crystal & symmetry & case & method & volume change [%] \\
\hline
CdPbSSe & R3m, #160 & under an applied pressure of 1 GPa & PBEsol & -1.408 \\
ordered GaTe0.5Se0.5 & P-6m2, #187 & under an applied pressure of 2 GPa & PBE+D3(BJ) & -5.659 \\
Sn3Ag2Au3Pt4 & P-3m1, #164 & under an applied pressure of 9 GPa & PBEsol & -5.154 \\
ordered Si1.5Ge0.5C & P3m1, #156 & under an applied pressure of 4.5 GPa & rev-vdW-DF2 & -4.827 \\